DFT results

the Σ57 (227)[1-10] symmetric tilt grain boundary in fcc Cu | r2SCAN + Landauer transport (remark: this method missed its lab check; a lower structure may exist) | AR 0.0958 fΩ m² | mean electron reflectance 9.80 % | area-normalised Landauer conductance, G/A 1.023 ×10¹⁵ S/m²
vacancy of Se beside a vacancy of Se across the layer in free-standing monolayer SnSe (puckered) | hybrid DFT (HSE06) (remark: such values missed their lab check) | E(−/0) - E_VBM 1.13 eV | E_CBM - E(−/0) 0.47 eV | vacuum-referenced (0/-1) charge transition level -3.64 eV
ilmenite-type SmScO3, stress-free | r2SCAN+rVV10 (remark: not checked against measurements; the ilmenite-type cell's phonons weren't tested) | energy with the perovskite phase taken as zero 538.8 meV per formula unit
BN (boron nitride) (space group #216), Sb_N at the (111) intrinsic stacking fault, charge state 0 | DFT (r2SCAN) | Bader charge on Sb at the site closest to the fault plane 0.53 e | nearest-neighbour distance of Sb at the site closest to the fault plane 1.93 Å | Bader charge on Sb in the bulk-like region far from the fault 0.54 e | nearest-neighbor distance of Sb far from the fault 1.923 Å | defect relaxation volume away from the fault, in the bulk-like region 20.2 Å^3
gas-phase ion-pair formation e⁻ + ZnEt2(thf) → ZnEt(thf)⁺ + C2H5⁻ + e⁻, thf: tetrahydrofuran | ωB97M-V//ωB97X-D3(BJ) (remark: not checked against measurements) | minimum energy thermochemically required for the reaction at 0 K 8.02 eV
Ru(0001): cyclo[C(CC)CHCHC(CH)CHCH]* → cyclo[C(C)CHCHC(CC)CHCH]* + H* | RPBE//rev-vdW-DF2 | activation barrier relative to the adsorbed reactant 0.61 eV
single Mo adatom at an Mg-substituted close-packed step of Mo(110), with every second edge atom replaced by Mg | transition-state theory on PBEsol with r2SCAN+rVV10's prefactor (remark: the same calculation in r2SCAN+rVV10 missed its lab check on barriers; the adatom is metastable, as it's lower once it enters or rearranges the surface; the added element's arrangement is assumed) | Γ_hop per path for step descent at 25 °C 5.9e-29 s⁻¹ | Γ_hop per path for step descent at 100 °C 1.2e-20 s⁻¹ | Γ_hop per path for step descent at 250 °C 3.4e-11 s⁻¹ | Γ_hop per path for step descent at 400 °C 6e-06 s⁻¹
surface reaction TiCl4* + H* ⟶ TiCl3* + HCl* on the N/Ti-terminated TiN(100) slab | r2SCAN+rVV10//rev-vdW-DF2 (remark: the same calculation in rev-vdW-DF2 missed its lab check; the saddle is only one stage's, and another may be higher; freeing the products takes more than this barrier; DFT didn't follow the whole path; a reactant or product has no intact minimum) | ΔE‡ from the separately adsorbed reactants 2.29 eV
a-InGaZnO4 at a low density of 5.24 g/cm³, O atom (neighbours Zn at 1.99 Å (which has 4 O), Zn at 2.08 Å (4 O), In at 2.10 Å (5 O), In at 2.19 Å (6 O)), quenched structure 6, no defects | HSE06 ΔSCF on r2SCAN geometries (remark: not checked against measurements; a learned potential made the glass) | O 1s binding energy relative to the average for oxygen in the defect-free film -0.11 eV
amorphous Si3N4 with 4.3 NH2 and 4.3 NH per nm², reaction [C5H7O2]* + Hf(OtBu)4 → OtBu* + [C5H7O2]Hf(OtBu)3 (Hf(OtBu)4 = tetrakis(tert-butoxo)hafnium) at a full inhibitor layer of acetylacetone (enol) (bound by Hacac + NH2* → C5H7O2* + NH3; 3.4 per nm²), 1.16 nm² cell | HSE06-D3(BJ)//r2SCAN+rVV10 (remark: not checked against measurements; from a constrained structure, not a true saddle; its edge-sharing tetrahedra may be unusually reactive; one patch of a glass that a learned potential made; the slab has a lower form) | saddle-point energy relative to the isolated reactants 6.54 eV
the reaction Pt(MeCp)* + H* → Pt* + MeCpH* on Pt(111), MeCpH: 1-methylcyclopentadiene | harmonic transition-state theory on r2SCAN+rVV10//rev-vdW-DF2 (remark: the same calculation in rev-vdW-DF2 missed its lab check on barriers) | log10 of the forward reaction rate per site in s⁻¹ at unit coverages and 200 °C -0.8 | log10 of the forward reaction rate per site in s⁻¹ at unit coverages and 300 °C 1.2 | log10 of the forward reaction rate per site in s⁻¹ at unit coverages and 400 °C 2.7 | 300 °C reverse rate constant per site at unit coverages, log10(k/s⁻¹) 5.9
an adlayer of atomic C on Si-terminated ZrSi2(021) (axes c < a < b), 0.92 nm² cell | rev-vdW-DF2 (remark: not checked against measurements; the surface itself rearranges; lies above a mixture of thinner and denser layers in rev-vdW-DF2) | average formation energy per adsorbate at a coverage of 6.6 nm⁻², relative to gas-phase CH4 and H2 1.91 eV
second transition state in the aqueous oxidation of the Si-Ge bond of SiHF2-GeH3 (a cluster model of SiGe) by HO2⁻, 3 further explicit waters, etchant at 1 mol/L, multistep oxidation; at this point: Ge-O forms, Si-Ge breaks, O-O breaks and H transfer | ωB97M-V/SMD//B3LYP-D4 | Wiberg bond index (WBI) for the Si-Ge bond to the departing group 0.61 | intrinsic atomic orbital (IAO) charge on the Si center 1.51 e | charge of the departing Ge atom in the intrinsic atomic orbital basis 0.09 e
amorphous HfO2 film surface with an areal OH density of 6.7/nm², reaction O-H* + Hf(NMe2)4 → O-Hf(NMe2)3* + HNMe2 (Hf(NMe2)4 = tetrakis(dimethylamido)hafnium) at a full inhibitor layer of (diethylamino)trimethylsilane (bound by SiMe3(NEt2) + H* → SiC3H9* + C4H11N; 2.5 per nm²), less one molecule per cell,, in-plane cell area 1.19 nm² | r2SCAN+rVV10 (remark: not checked against measurements; one patch of a glass that a learned potential made) | energy change of reaction from isolated reactants to adsorbed products -1.58 eV
the (21-31) twin boundary in AlB2-type TiB2 | r2SCAN + Landauer transport (remark: this method missed its lab check on pure metals' clean boundaries) | AR_↑ 7.45 fΩ m² | spin-down channel area-specific resistance 10.9 fΩ m²
ZrO2 (polar orthorhombic Pca2₁) doped with Mg on 3.12% of the cation sublattice and charge-balanced by vacancies on 1.56% of O sites, (001) layer biaxially strained by 0%, one Zr31MgO63 quasirandom cell, no configurational averaging | r2SCAN+rVV10 | cell volume divided by the number of cation sites 33.89 Å^3 | average polar anion displacement relative to the fluorite structure 0.273 Å | half the trace of the in-plane stress tensor (tensile positive) 0.0 GPa
Rb_i in CDO (SiCOH), CH3/Si = 2/3, charge q = +1, EF − E_VBM = Eg/2, mean of the per-cell minimum-energy sites | DD-PBE0 on r2SCAN geometries (remark: not checked against measurements; the glass is a bond-switching model) | dissolution energy with respect to a free Rb atom -3.24 eV
gas-phase reaction [AlCl2(OiPr)]2 → 2 AlCl2(OiPr) | ωB97M(2)//PBE0-D3(BJ) (remark: not checked against measurements) | dissociation enthalpy at 298 K 305.5 kJ mol⁻¹
gaseous Ga(hfac), name: (hexafluoroacetylacetonato)gallium | ωB97M-V without VV10//ωB97X-D3(BJ) (remark: not checked against measurements) | mean electronic polarisability at zero frequency 15.8 Å^3
the reaction Si2Cl6* → 2 SiCl3* on Si-terminated NbSi2(10-12) precovered with 3.9 CH3O per nm², 1.53 nm² cell | optB88-vdW//rev-vdW-DF2 (remark: the same calculation in rev-vdW-DF2 missed its lab check on clean surfaces' barriers; the surface itself rearranges; the layer rearranges into a higher form than its reference, and a lower one may exist; an adsorbed state may be short-lived; only an estimate, as no saddle converged) | activation barrier relative to the adsorbed reactant 0.89 eV
NiCp adsorbed on Al/Ni-terminated NiAl(110) precovered with 2.4 Ni(Cp) per nm², slab cell with a surface area of 1.64 nm² | rev-vdW-DF2 | net atoms-in-molecules (AIM) charge of the adsorbate -0.69 e | change in work function due to adsorption 0.00 eV | maximum harmonic vibrational wavenumber of the adsorbate 3248 cm⁻¹
gas-phase reaction Mo(CO)5 + SiH3NHSiH3 → MoH(N(SiH3)2)(CO)5, second reactant: a molecular model of an imide bridge; surface modeled: silicon nitride | transition-state theory with Eckart tunneling on ωB97M-V//ωB97X-D3(BJ) (remark: not checked against measurements) | log10 of the per-collision reaction probability at 100 °C in the high-pressure limit -17.0 | log10 of the per-collision reaction probability at 200 °C in the high-pressure limit -14.7 | log10 of the per-collision reaction probability at 300 °C in the high-pressure limit -13.2 | log10 of the per-collision reaction probability at 400 °C in the high-pressure limit -12.1
F on O's site in amorphous In-Ga-Zn oxide (In:Ga:Zn = 1:1:4), at an O site originally bonded to Ga at 1.86 Å, Zn at 2.06 Å, In at 2.09 Å | HISS (remark: a learned potential made the glass; not checked against measurements; one site in one model; may include the glass's own relaxation; includes a lasting rearrangement of the glass) | E_CBM - E(−/+) -0.66 eV
surface-bound Ta(CH3C(CH2)(CH3)N) on TaSi2 (10-12), Si-terminated | RPBE//rev-vdW-DF2 (remark: the same calculation in rev-vdW-DF2 missed its lab check) | formation energy ΔEf with respect to solid tantalum and gaseous CH4, NH3 and H2 3.61 eV
the gas-phase dissociative ionization e⁻ + Te(OH)2 → Te(OH)⁺ + OH + 2 e⁻ | B2GP-PLYP-D3(BJ)//ωB97X-D3(BJ) (remark: not checked against measurements) | minimum energy thermochemically required for the reaction at 0 K 11.35 eV
wurtzite Al0.67Sc0.33N with Gd on 16.7% of the cation sites, stress-free, one quasi-random Al24Sc16Gd8N48 cell, single domain | hybrid DFT (HSE06) (remark: the same calculation in r2SCAN+rVV10 missed its lab check) | piezo coefficient d33 33.5 pm/V | piezo coefficient d31 -12.8 pm/V | piezo coefficient d15 -2.8 pm/V | d33,f of a substrate-clamped film along the c axis 15.22 pm/V
beta-Ga2O3 (space group C2/m), vacancy of Ga, charge +2, spin 3/2, on the Ga site with 4 O at a mean 1.84 Å, about C1 symmetry, nucleus: O with 3 Ga at 1.87 to 2.01 Å, 4.83 Å from the atom with the most spin, mean of 2 alike | DD-PBE0 on HSE06 geometries (remark: a lower, rearranged state exists; the state is in doubt; the ground state is unsure) | isotropic ¹⁷O HFCC -15.9 MHz | b(¹⁷O) in A∥ = a + 2b -26.9 MHz | e²qQ/h for ¹⁷O -5.86 MHz | integrated spin magnetization in the atom's Voronoi volume 0.495 electrons
PtAg3 (space group #221), no grain boundaries, completely diffuse surface scattering, orientation average | RPBE + a Boltzmann size-effect model (remark: not checked against measurements; its bulk resistivity comes from a calculation that missed its lab check) | thin-film resistivity at 295 K and 5 nm thickness 12.6 μΩ cm | thin-film resistivity at 295 K and 10 nm thickness 8.30 μΩ cm | thin-film resistivity at 295 K and 20 nm thickness 5.87 μΩ cm | thin-film resistivity at 295 K and 50 nm thickness 4.23 μΩ cm
alpha-tantalum | RPBE + Boltzmann transport (remark: the mean free path is too short for Boltzmann transport to be reliable) | phonon-limited electrical resistivity at 295 K 14.0 μΩ cm | phonon-limited electrical resistivity at 373 K 17.8 μΩ cm | phonon-limited electrical resistivity at 673 K 32.5 μΩ cm
H3PO4-promoted aqueous-phase hydrolysis of the Si-O linkage in the SiF3-OSiH3 cluster representing SiO2, 3 additional explicit water molecules, 1 M etchant, associative mechanism | ωB97M-V/SMD//B3LYP-D4 (remark: this method missed its lab check) | electronic energy of the reactant complex relative to the isolated reactants -38.4 kJ mol⁻¹ | electronic energy change from the separated reactants to the first transition state (forming the Si-O bond) -22.2 kJ mol⁻¹ | electronic energy of formation of the first intermediate (adduct) from the isolated reactants -41.7 kJ mol⁻¹ | electronic energy of the second transition state (hydrogen transfer) with respect to the isolated reactants -41.0 kJ mol⁻¹ | electronic energy of the second reaction intermediate (adduct) measured from the reactants at infinite separation -47.3 kJ mol⁻¹ | ΔEel of the H-transfer transition state TS3 vs. separated reactants -23.3 kJ mol⁻¹
α-cristobalite SiO2 cut along the (101) plane and hydroxylated to 4.9 Q³ Si–OH groups per nm², etch step (*O)3Si(OCH3) + HF(g) + H2O(g) → (*O)2SiF(OCH3) + *OH + H2O(g) (HF breaking the Si-O back bond, with H2O as the proton's relay), A_cell = 1.63 nm² | HSE06-D3(BJ)//r2SCAN+rVV10 with a CCSD(T) cluster correction (remark: not checked against measurements; the product is barely a minimum) | energy of the adsorbed products relative to the separated reactants -0.09 eV
neutral He atom interacting with a neutral Rh atom in vacuum, lowest-energy electronic state found | scalar-relativistic r2SCAN | energy of the next electron configuration found above the lowest at 1 Å separation 0.01 eV | energy of the next electron configuration found above the lowest at 1.1 Å separation 0.08 eV | energy of the next electron configuration found above the lowest at 1.2 Å separation 0.15 eV | energy of the next electron configuration found above the lowest at 1.3 Å separation 0.19 eV | energy of the next electron configuration found above the lowest at 1.4 Å separation 0.22 eV | energy of the next electron configuration found above the lowest at 1.5 Å separation 0.23 eV